low-density amorphous InGaZnO₄ (5.53 g/cm³), O atom (bonded to 3 Ga; to 4 Ga without the defect; 2.21 Å from the defect) at an O vacancy (charge +2; the missing O was bonded to 3 Ga and 1 Zn; nearest metals Ga at 2.1 Å, Zn at 2.3 Å, Ga at 2.4 Å, Ga at 2.4 Å and Ga at 3.1 Å)
functional: r2SCAN meta-GGA
remark: such values missed their lab check; a learned potential made the glass
C_Q (e²qQ/h) of ¹⁷O: 5.09 MHz
quadrupolar asymmetry parameter ηQ: 0.17